Mn2Rh3Ga2As (Pbam, no. 55); PBE; largest single-site spin moment (m_max) 3.120 μB
VReO3F2 (Cmcm, no. 63); PBE+U; atomic volume 13.4 A^3/atom
Ge2SSe, sheet, +2.4% biaxial strain in its plane; HSE06@PBE; CBM depth below vacuum 3.28 eV
GdTlO2 (Pnma, no. 62); PBE+U; atomic volume 18.3 A^3/atom
Cd3ZnS4 (Cm, no. 8), +1.2% strain applied along the [100] axis; MACE-MPA-0 (machine-learned potential); E_strain 0.578 meV/atom; longitudinal stress in uniaxial tension (+) or compression (−) 0.636 GPa
Pb3S2Se (I4/mmm, no. 139), (001) in-plane biaxial strain of +1%; PBEsol (remark: without LO-TO splitting); ω_max(Γ) 190 cm-1
KLaTi2O6 (I-42m), +0.8% biaxial strain in the (001) plane; PBE; (001) out-of-plane strain -0.597 %
WMoSTe3 (Pmc21, no. 26); rev-vdW-DF2; unit-cell parameter a 3.437 Å; unit cell dimension b 5.943 Å; unit-cell edge length c 13.97 Å; mass density 8.083 g/cm³; mean nearest-neighbor separation 2.575 Å; smallest first-neighbour distance of tellurium 2.717 Å
KAgAl2F8 (Cmmm, no. 65); PBEsol; atomic volume 12.6 A^3/atom
WC-type VN (P-6m2), +3% uniaxial strain along [1-100]; PBEsol (remark: without LO-TO splitting); ω_max(Γ) 600 cm-1
rock-salt CsCl (Fm-3m); PBEsol; calculated band gap 4.73 eV [expt.: CsCl (CsCl type, Pm-3m): band gap = 8.3 eV (mostly low-temperature values)]
Pb2ZrTiO6 (P4/mmm, no. 123); PBE+U; hole conductivity effective mass (directional harmonic mean) 0.459 m_e
wurtzite SiGe (P63mc, no. 186); r2SCAN; hole conductivity effective mass (directional harmonic mean) 0.181 m_e; polycrystalline shear modulus in the Voigt-Reuss-Hill approximation 62.78 GPa; modulus of elasticity (Hill average) 151.1 GPa; C11 178.8 GPa; C12 45.61 GPa
Ga3NAs2 (Imm2, no. 44); r2SCAN; atomic volume 18.3 A^3/atom
AgCuCl2 (R-3m, no. 166); PET-OMat-S (machine-learned potential) (remark: without LO-TO splitting); ω_max(Γ) 198 cm-1
Sc2BN3 (P-3m1, no. 164); MACE-MPA-0 (machine-learned potential) (remark: doubtful: the cell is unstable against strain in DFT); C11 257.5 GPa; C12 289.1 GPa; C13 109.8 GPa; C33 480.1 GPa; C44 85.05 GPa